compound	case	method	remark	result
fcc Ir Σ9 (221)[1$\bar{1}$0] symmetrical tilt grain boundary with Al impurity	substituting for Ir 3.7 Å from the boundary plane, one solute atom per 0.89 nm²	r2SCAN meta-GGA	this method missed its lab check	energy change on moving the solute from a substitutional site in bulk Ir to the segregation site -0.15 eV
S at the Ir(111)/TaN(0001) coincidence interface with Ta-terminated WC-type TaN	most stable interstitial site, one solute atom per 1.02 nm², matched at 16:13 surface cells, rotated by 13.9°, TaN strained by 2.7% and 2.7%	r2SCAN meta-GGA	not checked against measurements; an idealized interface, with no sites tried inside the TaN	energy change on moving the solute from a substitutional site in bulk Ir to the segregation site -0.84 eV
Ta at the Ir/TiN coincidence phase boundary with (111) planes facing each other and Ti-terminated TiN	one solute atom per 1.02 nm², matched at 16:13 surface cells, rotated by 13.9°, TiN strained by 0.8% and 0.8%	RPBE	not checked against measurements; an idealized interface, with no sites tried inside the TiN	energy change on moving the solute from a substitutional site in bulk Ir to the most stable segregation site 0.15 eV
thorium at the coincidence-lattice interface of iridium (111) with the (0001) face of β-phase Si$_3$N$_4$	substituting for Ir 0.3 Å from the interface plane, one solute atom per 1.60 nm², matched at 25:3 surface cells, rotated by 30°, Si3N4 strained by 3.2% and 3.2%	r2SCAN meta-GGA	not checked against measurements; an idealized interface, with no sites tried inside the Si3N4	energy change on moving the solute from a substitutional site in bulk Ir to the segregation site -4.60 eV
Co at the coincidence interface of Ir(111) with Si-terminated 3C-SiC(111)	one solute atom per 0.77 nm², matched at 4:3 surface cells, rotated by 30°, SiC strained by 1.9% and 1.9%	DFT (PBEsol)	not checked against measurements; an idealized interface, with no sites tried inside the SiC	energy change on moving the solute from a substitutional site in bulk Ir to the most stable segregation site -0.13 eV